First-principles data

| crystal | system | method | remark | E<sub>B</sub>(Hf 4f7/2) (adsorbate-free surface E<sub>vac</sub> = 0, calibrated to one experimental line) [eV] |
|---|---|---|---|---|
| a-HfO<sub>2</sub> (6.7 F/nm²) | surface Hf atom (bonded to 7 O, and to F of the adsorbate; 3.8 Å below the adsorbate-free surface's top heavy atom) beside intact adsorbed BF3, coverage = 0.84/nm2 | HSE06 ΔSCF on r2SCAN+rVV10 geometries | its lab check passed, but had no case like this; one small patch, and a learned potential made the glass; the surface is metastable, as it has a lower form; its calibration, in a metal, may not carry over; less sure for a transition metal in a compound | 22.60 |